Calculated properties

| Compound | Space group | Theory | Lattice thermal conductivity along the most conductive direction at room temperature (BTE, r2SCAN) [W m-1 K-1] |
|---|---|---|---|
| Sr3Co(CN)3 | P6_3/m, hexagonal | r²SCAN | 3.30 |